Computed values

With hybrid DFT (HSE06), we obtain for O in an interstitial position in ordered In₀.₂₅Al₀.₇₅As (No. 215) (alloy with an ordered atomic arrangement) (remark: a lower state may be missing; this method missed its lab check) an ε(0/−2) − E_v of 0.98 eV and an E_c − ε(0/−2) of 1.17 eV. Calculations on a Ga atom (bonded to 4 O; 3.07 Å from the defect) at an O vacancy with one H 2.2 Å away (charge -1; as H on metal; the missing O was bonded to 2 Ga and 1 Zn; the metals nearest to the vacant site are Ga at 1.4 Å, Ga at 1.6 Å, Zn at 2.4 Å, Ga at 2.7 Å and Zn at 3.1 Å) in amorphous Ga-Zn oxide (Ga:Zn = 5:1) with DFT (r2SCAN) (remark: such values missed their lab check; a learned potential made the glass; metals trap two of the electrons; the sign means little, as η is near 1) yield a nuclear quadrupole coupling constant C_Q of ⁷¹Ga of -18.3 MHz and an asymmetry parameter of the nuclear quadrupole interaction of 0.90. With r2SCAN+rVV10, we obtain for the etch step (*O)3Si(OSi(CH3)3) + HF(g) + H2O(g) → (*O)2SiF(OSi(CH3)3) + *OH + H2O(g) (HF breaking the Si-O back bond, with H2O as the proton's relay) on noncrystalline SiO₂ with a mixed termination of Me3SiO (2.1 per nm²) and OH (2.1 per nm²) (initial d(Si-O) = 1.59, 1.61, 1.65, 1.65 Å at the reacting Si, 1.61 Å bond broken, cell area 1.45 nm²) (remark: one patch of a glass that a learned potential made; one site of one small amorphous model; the saddle covers only part of the step) a Si-F distance at the transition state (a bond that the reaction forms) of 1.75 Å, an O···H distance in the TS, shorter of the two bonds that form of 0.99 Å, an O···H distance in the TS, longer of the two bonds that form of 1.29 Å, a fluorine–hydrogen separation in the transition state for the bond that breaks of 1.77 Å, an oxygen–hydrogen separation in the transition state for the bond that breaks of 1.16 Å and a silicon–oxygen separation in the transition state for the bond that breaks of 1.74 Å. With r2SCAN+rVV10, we obtain for the band of the C-H stretch of CH2 bonded to C and two Mo (the higher in wavenumber of 2 such; one mode per cell) at the reacting site after the step Et* → CH2=CH2* + H* (earlier: Et is adsorbed alone) on pristine Mo(110) slab (in-plane cell area of 1.1 nm²) (remark: such values missed their lab check in r2SCAN+rVV10; the product may have lower forms) a harmonic vibrational wavenumber ν̃ of 3086 1/cm, a 0→1 transition wavenumber (Morse oscillator estimate) of 2952 1/cm and a harmonic band position after H → D exchange of 2271 1/cm. With HSE06 on r2SCAN geometries, we obtain for a Ga atom (bonded to 4 O; 2.62 Å from the defect) at an O vacancy holding two H (charge 0; as two H on metals; the missing O was bonded to 3 Ga; nearest metals Ga at 1.9 Å, Ga at 2.3 Å, Ga at 2.7 Å, Ga at 3.0 Å and Ga at 3.3 Å) in amorphous indium-gallium oxide (1:2 In:Ga) (remark: such values missed their lab check; a learned potential made the glass; includes a lasting rearrangement of the glass; the sign means little, as η is near 1) a nuclear quadrupole coupling constant C_Q of ⁷¹Ga of -19.5 MHz. With PBE0-D3(BJ)//ωB97X-D3(BJ), we obtain for the gas-phase dissociative electron attachment e⁻ + Cu(OH)(iPr-amd) → Cu(OH) + iPr-amd⁻ (iPr-amd: N,N'-diisopropylacetamidinato) (remark: not checked against measurements) a thermochemical onset at 0 K of 1.11 eV. With r2SCAN-D4/SMD//B3LYP-D4 with no outer waters, we obtain for the aqueous conversion of [In(C6H6O7)(H2O)4]⁺ (pentagonal bipyramidal, singlet, ligand bound by 1 alcohol OH and 2 carboxyl O, protonated at carboxyl O and coordinated alcohol O) to [In(C6H6O7)(H2O)4]⁺ (octahedral, singlet, ligand bound by 1 alcohol O and 1 carboxyl O, protonated at carboxyl O ×2) (ligand, in any protonation state: citrate) (remark: not checked against measurements) a ΔG° at 25 °C of -15.3 kJ mol⁻¹. Calculations on BaZrO3 (Pm-3m) (cubic perovskite structure, in tension along [100], other stresses relaxed) with DFT (r2SCAN) yield a true tensile stress σ at ε = 1% of 2.68 GPa and a true tensile stress σ at ε = 2.5% of 6.25 GPa. With DFT (r2SCAN), we obtain for a Ga atom (bonded to 5 O; 2.52 Å from the defect) at interstitial H (charge -1; as a hydroxyl; nearest metals Ga at 2.5 Å, In at 2.7 Å, In at 2.8 Å, In at 3.0 Å and In at 3.1 Å) in amorphous indium-gallium oxide (2:1 In:Ga) (remark: such values missed their lab check; a learned potential made the glass; it may ionize in a larger cell; metals trap two of the electrons, and in HSE06 such forms are almost never as stable as charge +1; includes a lasting rearrangement of the glass) a nuclear quadrupole coupling constant C_Q of ⁷¹Ga of 14.1 MHz and an asymmetry parameter of the nuclear quadrupole interaction of 0.51. With r2SCAN ΔSCF, we obtain for a Ga atom (neighbours O at 1.81, 1.83, 1.88 and 1.98 Å; nearest metal In at 2.99 Å; 2.44 Å from the defect) at interstitial H (charge +1; as a hydroxyl; nearest metals Ga at 2.4 Å, Zn at 2.6 Å, Zn at 2.7 Å, In at 2.7 Å and Ga at 3.0 Å) in a-In–Ga–Zn–O with cation ratio In:Ga:Zn = 2:1:3 (remark: not checked against measurements; a learned potential made the glass; without the cell's charged background, about 0.2 eV higher per unit of positive charge) a Ga 2p BE shift vs. mean Ga BE of the defect-free film of 0.25 eV. Calculations on P on As's site in Ga7AlAs8 (F-43m) (an ordered alloy, on the 16e site with 1 Al + 3 Ga neighbours at a mean 2.45 Å) with hybrid DFT (HSE06) yield an only stable charge state of 0.00 e. Calculations on the H-elimination step cyclo[CH₂CH₂CH₂CH₂CH₂CH]* → cyclo[CH₂CH₂CH₂CH₂CHCH]* + H* on a RuAl(110) slab with Al/Ru termination with rev-vdW-DF2 (remark: this method missed its lab check) yield a barrier height from the adsorbed reactant to the transition state of 0.07 eV.